## Al1 Sb1 Te1 Zn1 (space group Pmn21, orthorhombic)
r2SCAN results
shear modulus: 28 GPa
Young's modulus: 72 GPa

## Ba6Cd2As2S5 (space group R-3m)
r2SCAN+rVV10 results
bulk modulus: 48 GPa

## Al1 Hf1 Li2 (space group F-43m, cubic), (110) facet
r2SCAN results
remark: perhaps lowered by a distortion
surface energy: 0.84 J/m2

## Al2 Ni8 Si1 (space group P4/mmm, tetragonal), (100) facet
r2SCAN results
surface energy: 2.34 J/m2

## Be1 Mg1 P4 Sn2 (space group I-4, tetragonal), (116) facet
r2SCAN results
remark: may be polar
surface energy: 0.93 J/m2

## SiSbH (space group P-3m1), (10-11) surface
r2SCAN+D4 results
surface energy: 0.29 J/m2

## N4 Si2 W1 (space group P63/mmc, hexagonal)
r2SCAN results
formation energy: -1.10 eV/atom

## Ac3 Fe2 Sb6 (space group P2/c, monoclinic)
r2SCAN results
calculated band gap: 0.00 eV

## CoIr14Ga15Al (space group R3m), neutral Ir vacancy
r2SCAN results
change of the net moment by a vacancy: 0.09 μB

## NbSbS4 (space group Cmm2)
r2SCAN+rVV10 results
formation energy: -0.55 eV/atom

## Co3 Cu1 (space group R-3m, rhombohedral)
r2SCAN results
formation energy: 0.04 eV/atom

## rock salt ScN, (100) facet
r2SCAN results
ionization potential: 3.69 eV